Within DFT-r2SCAN, the Rh-Pt-Zn compound RhPt2Zn [Cmmm] (-3% biaxial strain in the (001) plane) is found to have a mean atomic volume of 13.9 A^3/atom.
Within DFT-PBEsol, PBiO5 [C2/c] (remark: doubtful) is found to have a static dielectric constant κ of 11.3.
Within DFT-r2SCAN, BaMgNa2V2O8 [P-3] (remark: doubtful) is found to have a direction-averaged hole mass mh (harmonic mean) of 5.803 m_e.
chlorotrifluoromethane [Cmc21] (at 2 GPa) was studied in DD-r²SCANH, where its computed lowest direct bandgap equals 12.03 eV.
Within DFT-PBEsol, HfMo [Cmm2] is found to have a mean atomic volume of 17.9 A^3/atom.
Within DFT-r2SCAN, the Al-Ni compound Al3Ni2 [Immm] (+2% biaxial strain in the (100) plane, other dimensions held) is found to have a DOS within ~0.2 eV of EF of 0.427 states/eV per atom, a strain energy Es of 10.41 meV atom⁻¹ and a mean biaxial stress (tension positive) of 6.076 GPa.
ordered AlP0.75Sb0.25 [P3m1] (on the lattice of Ga4P3Sb) was studied in DFT (LDA) (remark: doubtful: the gap is so narrow that the bands may be crossed or inverted), where its computed lowest direct bandgap equals 0.410 eV.
barium hexafluorohafnate [R-3m] was studied in r²SCAN+D3(BJ)-ATM, where its frequency of the lowest Γ-point optical mode (negative values denote imaginary frequencies) equals -60.64 cm-1, its mean clamped-ion dielectric constant equals 2.337, its orientationally averaged refractive index in the long-wavelength limit equals 1.529 and its birefringence n∥ − n⊥ relative to the optic axis equals 0.030.